Calculated properties

Formula; Symmetry; System; Method; Remark; Result
monoclinic HfO2; P21/c; C on O's site next to Nb on Hf's site, charge +3, on the O site with 3 Hf at 2.04 to 2.14 Å, atom: C with 2 O at 1.50 Å, 1 Nb at 2.02 Å and 2 Hf at 2.38 to 2.79 Å, part of the defect; PBEsol ΔSCF on r2SCAN geometries; such values missed their lab check; ΔEB(C 1s) relative to C_i (q = +4) -5.30 eV
tungsten diffusion along the Σ=13 (510)[001] symmetric tilt boundary of body-centred cubic Mo; -; -; RPBE; the same calculation in r2SCAN missed its lab check; "substitutional W energy relative to the most stable W site there 0.00 eV; substitutional tungsten–molybdenum vacancy pair energy relative to the most stable tungsten state there 1.15 eV; interstitial or interstitialcy W defect energy, with the most stable W state there as zero 1.35 eV"
the aqueous oxidation of the Si-Si bond of SiH2-Si on an edge of a ten-atom cage cut from silicon and capped with H, as on a (100) face (a cluster model of silicon) by H2O2 with F⁻; -; 3 further explicit waters, etchant at 1 mol/L, its parts already together, multistep oxidation; ωB97M-V/SMD//B3LYP-D4; this method missed its lab check; "maximum Gibbs energy rise from the reactants or any minimum to a later transition state at 25 °C 97.9 kJ mol⁻¹; log10 of the Eyring rate constant per bond (s⁻¹) at 25 °C and 1 M preassociated etchant -4.4"
the reaction IrF6* → IrF5* + F* on Ir(211) precovered with 6.4 CH3 per nm²; -; 1.09 nm² cell; rev-vdW-DF2; this method missed its lab check on clean surfaces' barriers; "activation energy from the adsorbed reactant 0.30 eV; transition-state energy referenced to the vapour-phase reactant -2.13 eV"
a single Co adatom on Al(111) with Pd in a quarter of its top layer; -; -; transition-state theory on PBEsol with r2SCAN+rVV10's prefactor; "not checked against measurements; the adatom is metastable, as it's lower once it enters or rearranges the surface; functionals disagree on its spin; the added element's arrangement is assumed"; "per-path rate constant for adatom exchange with a surface atom at 25 °C 2000 s⁻¹; per-path rate constant for adatom exchange with a surface atom at 100 °C 160000 s⁻¹; per-path rate constant for adatom exchange with a surface atom at 250 °C 2.4e+07 s⁻¹; per-path rate constant for adatom exchange with a surface atom at 400 °C 3.9e+08 s⁻¹"
intermetallic Al3Sc; Pm-3m, cubic; Cu3Au-type (L1_2), tensile loading in the [211] direction, zero transverse and shear stresses; PBEsol; -; "tensile stress (true) at 1% extension 1.79 GPa; tensile stress (true) at 2.5% extension 4.22 GPa; tensile stress (true) at 5% extension 7.49 GPa; tensile stress (true) at 7.5% extension 9.76 GPa; tensile stress (true) at 10% extension 11.0 GPa; tensile stress (true) at 12.5% extension 11.9 GPa"
the transition state for diffusion of Cl into the Al/Ni-terminated NiAl(110) surface; -; 1.4 Cl atoms/nm², between its most stable site on the surface and that 2.15 to 4.3 Å deep; rev-vdW-DF2; the saddle leads to a state with a displaced host atom; "greatest distance moved by a host atom 1.50 Å; host-lattice strain energy 4.16 eV"
a-InZnO (In:Zn = 5:1); -; O atom (neighbours In at 2.18 Å (which has 6 O), In at 2.25 Å (6 O), In at 2.25 Å (7 O), In at 2.28 Å (6 O)), pristine, quenched model 6, 1 eV broadening, energies calibrated against the measured ZnO peak; r2SCAN with a full core hole; "such values missed their lab check; a learned potential made the glass"; "onset energy of the oxygen K-edge NEXAFS spectrum at the 0.25 Mb level 531.43 eV; centroid energy of the O K-edge absorption spectrum between 528 and 548 eV 538.37 eV; position of the 1st of 3 absorption peaks at the O K edge 533.0 eV; O K-edge photoabsorption peak location (no. 2 of 3) 538.4 eV; hν at O K-edge XAS peak 3 of 3 543.3 eV"